- gas-phase electron-impact dissociative ionization BeI + e⁻ → Be⁺ + I + 2e⁻: ωB97M-V//ωB97X-D3(BJ) (remark: not checked against measurements) thermochemical threshold energy at 0 K 11.16 eV